First-principles data

With ωB97X-D3(BJ), we obtain for gaseous ZnClBr⁻ (doublet, anion of: bromochlorozinc) a Hirshfeld charge on the Zn atom of 0.02 e, a Hirshfeld charge on the Cl atom of -0.51 e, a Hirshfeld charge on the Br atom of -0.52 e, a Hirshfeld spin population on the Zn atom of 0.78, a Hirshfeld spin population on the Cl atom of 0.10 and a Hirshfeld spin population on the Br atom of 0.12.
With ωB97X-D3(BJ), we obtain for gaseous Zn(SMe)⁺ (singlet, cation of: (methanethiolato)zinc) a Hirshfeld charge on the Zn atom of 0.86 e and a Hirshfeld charge on the methanethiolato ligand of 0.14 e.